Calculated properties

- bare Co(0001), surface Co atom (bonded to 9 Co, and to C and W of the adsorbate; level with the adsorbate-free surface's top heavy atom; one of 2 alike) beside reacted W(CO)6 (split into C5O5W (on Co) and CO (on Co)), coverage 1.19 per nm²: r²SCAN on r²SCAN+rVV10 geometries (remark: other products may be lower) atoms-in-molecules (AIM) charge on Co in the ground state -0.06 e, q_Bader(Co) with the core hole (hole charge included) -0.13 e, site-resolved Co spin moment in the electronic ground state 1.46 μB, site-resolved Co spin moment after core-hole creation 0.29 μB
- bare CoSi2(111), ending in a Si-Co-Si trilayer, surface Co atom (bonded to 7 Si, and to Al of the adsorbate; 0.6 Å below the adsorbate-free surface's top heavy atom) beside reacted AlMe2Cl (split into CH3AlCl (on Co and Si) and CH3 (on Si)), coverage 0.91 per nm²: r²SCAN on r²SCAN+rVV10 geometries (remark: other products may be lower) atoms-in-molecules (AIM) charge on Co in the ground state -1.57 e, q_Bader(Co) with the core hole (hole charge included) -1.16 e
- single Co atom on suspended monolayer h-BN with a six-atom nanopore (one ring missing), 6 rim atoms each saturated by one H, where it lands: r²SCAN+rVV10 QTAIM charge of Co 0.16 e, Hirshfeld atomic spin moment, Co 2.72 μB, M_tot 3 μB, minimum Co–B distance 2.05 Å
- interstitial Co in organosilicate glass (SiCOH) with a methyl-to-Si ratio of 1, charge +1, mean over cells: r2SCAN (remark: the glass is a bond-switching model; a saddle is unconfirmed) Q_Bader(Co) at the saddle point of the migration path 0.80 e, transition-state total magnetic moment for migration 2 μB, NN distance of Co (migration transition state, TS) 1.76 Å, E_strain(TS) of the amorphous host, migration 0.79 eV
- Ir (iridium) (Fm3̄m), Co substituting for Ir at the (111) coherent twin boundary: r2SCAN Bader charge on Co at the site closest to the fault plane 0.60 e, shortest interatomic distance from Co at the site adjacent to the fault plane (closest site) 2.701 Å, net atomic charge of Co from Bader analysis, far from the fault 0.62 e, nearest-neighbor distance of Co far from the fault 2.7 Å, relaxation volume at a bulk-like site far from the fault plane -2.4 Å^3
- isolated Co atom on unsupported graphene with a carbon divacancy, where it lands: r²SCAN+rVV10 QTAIM charge of Co 0.84 e, minimum Co–C distance 1.93 Å
- ZrB2 (P6/mmm), Co migration by the vacancy mechanism, on Zr's site, paired with a vacancy of Zr: r2SCAN net Bader charge of the Co atom in the transition state 0.33 e, magnetic moment of Co at the transition state 1.84 μB, transition-state relaxation volume -2.4 Å^3, shortest Co-B interatomic distance at the saddle point 2.24 Å, shortest Co-Zr interatomic distance at the saddle point 2.61 Å
- TiB₂ (titanium diboride) (P6/mmm), cobalt hopping between interstitial positions: r2SCAN QTAIM charge of Co in the ground-state configuration -0.39 e, m_Co, lowest-energy state 0.0 μB, ΔV_rel (ground state) 15.5 Å^3, shortest Co-Ti distance in the lowest-energy state 1.89 Å, shortest Co-B distance in the lowest-energy state 1.90 Å
- N₂TaTi (I4₁/amd), cobalt interstitial defect (Coᵢ), an ordered alloy: r2SCAN q_Bader(Co) 0.14 e, Co site moment, m(Co) 0.0 μB, relaxation volume 16.0 Å^3, minimum Co-N distance 1.86 Å, minimum Co-Ti distance 2.09 Å
- Co adatom on a free-standing 1H-WS₂ monolayer with a V_S2 column vacancy (top and bottom S of the same column missing), where it lands: r²SCAN+rVV10 QTAIM charge of Co 0.18 e, Hirshfeld atomic spin moment, Co 1.57 μB, M_tot 1 μB, minimum Co–W distance 2.47 Å
- TiN (titanium(III) nitride) (Fm3̄m), cobalt substituting for titanium (CoTi): r2SCAN q_Bader(Co) 0.96 e, Co site moment, m(Co) 1.99 μB, relaxation volume -0.7 Å^3, minimum Co-N distance 2.16 Å
- one cobalt atom on an unsupported, defect-free hexagonal bilayer of SiO₂, where it lands: r²SCAN+rVV10 QTAIM charge of Co 0.16 e, Hirshfeld atomic spin moment, Co 2.53 μB, M_tot 3 μB, minimum Co–O distance 2.88 Å, minimum Co–Si distance 3.17 Å
- one Co atom on free-standing monolayer 1T-PtS2 with one S vacancy in the upper face, where it lands from above: r²SCAN+rVV10 QTAIM charge of Co 0.60 e, Hirshfeld atomic spin moment, Co 1.82 μB, M_tot 1 μB, minimum Co–Pt distance 2.40 Å
- Si (elemental silicon) (Fd3̄m), interstitial Co atom at a coherent twin interface on the (111) plane, charge +1: r2SCAN QTAIM charge of Co at the energetically most favorable site in the fault 0.26 e, nearest-neighbour distance of Co at the lowest-energy site in the fault 2.409 Å, net atomic charge of Co from Bader analysis, far from the fault 0.26 e, nearest-neighbor distance of Co far from the fault 2.414 Å
- W (wolfram) (Im3̄m), vacancy-mediated cobalt diffusion, on W's site, paired with a vacancy of W: r2SCAN net Bader charge of the Co atom in the transition state -0.21 e, magnetic moment of Co at the transition state 1.74 μB, transition-state relaxation volume -8.5 Å^3, shortest Co-W interatomic distance at the saddle point 2.66 Å
- NbN (P-6m2), Co migration by the interstitial mechanism: r2SCAN QTAIM charge of Co in the ground-state configuration -0.28 e, m_Co, lowest-energy state 0.0 μB, ΔV_rel (ground state) 13.4 Å^3, shortest Co-N distance in the lowest-energy state 1.86 Å, shortest Co-Nb distance in the lowest-energy state 2.34 Å
- Nb₂N (niobium subnitride) (P3̄1m), cobalt hopping between interstitial positions: r2SCAN QTAIM charge of Co in the ground-state configuration -1.03 e, m_Co, lowest-energy state 0.0 μB, ΔV_rel (ground state) 10.2 Å^3, shortest Co-Nb distance in the lowest-energy state 2.30 Å, shortest Co-N distance in the lowest-energy state 2.58 Å
- an extra Co atom in hydrogenated amorphous silicon nitride (SiN:H) with 20% H, charge -1, mean over cells' lowest sites: r2SCAN (remark: the glass is a bond-switching model) QTAIM charge of Co -0.12 e, M_tot 0.5 μB
- RuAl (Pm-3m), Co migration by the vacancy mechanism, on Al's site, paired with a vacancy of Al: r2SCAN QTAIM charge of Co in the ground-state configuration 0.29 e, m_Co, lowest-energy state 2.12 μB, ΔV_rel (ground state) -2.3 Å^3, shortest Co-Ru distance in the lowest-energy state 2.53 Å, shortest Co-Al distance in the lowest-energy state 2.93 Å
- TiC (titanium(IV) carbide) (Fm3̄m), cobalt substituting for carbon (CoC): r2SCAN q_Bader(Co) -0.58 e, Co site moment, m(Co) 0.76 μB, relaxation volume 9.9 Å^3, minimum Co-Ti distance 2.11 Å, minimum Co-C distance 2.23 Å